Calculated properties

Q: What does PET-MAD-S 1.6 (machine-learned potential) give for RbCsSc$_2$Te$_4$ (P$\bar{6}$m2, No. 187)?
A: The lowest optical phonon at the zone centre (negative if imaginary) is 32.69 cm⁻¹.